{"formula": "monoclinic Rb2HOBr (100)", "sg": "P2_1/m, #11", "case": "13.1 Å film", "xc": "r2SCAN+D4", "E_vac − E_CBM [eV]": 0.72}
{"formula": "orthorhombic Cd2HgS2Se (010)", "sg": "Imm2, #44", "case": "8.4 Å film", "xc": "HSE06", "E_vac − E_CBM [eV]": 4.25}